Calculated properties

[r2SCAN+rVV10] CsSbS2 (P21/c, no. 14): Cs 5p electron count per atom (filled states) = 6.0, Cs 5p-band center vs. VBM (occupied states) = -7.93 eV, Sb 5s electron count per atom (filled states) = 1.8, Sb 5s-band center vs. VBM (occupied states) = -8.20 eV, Sb 5p electron count per atom (filled states) = 2.5, S 3p electron count per atom (filled states) = 4.8
[r2SCAN+rVV10] Fr4KCl5 (Immm): K 3p electron count per atom (filled states) = 6.0, K 3p-band center vs. VBM (occupied states) = -11.31 eV, Cl 3p electron count per atom (filled states) = 5.8, Cl 3p-band center vs. VBM (occupied states) = -0.42 eV
[r2SCAN] U2OsAl3 (P63/mmc, no. 194): Al 3p electron count per atom (filled states) = 2.0, Al 3p-band center vs. EF (occupied states) = -3.28 eV
[r2SCAN] Ir2HfAl (I4/mmm): Ir 5d electron count per atom (filled states) = 8.0, Ir 5d-band center vs. EF (occupied states) = -3.42 eV, Hf 5d electron count per atom (filled states) = 3.0, Hf 5d-band center vs. EF (occupied states) = -3.84 eV, Al 3p electron count per atom (filled states) = 2.3, Al 3p-band center vs. EF (occupied states) = -4.36 eV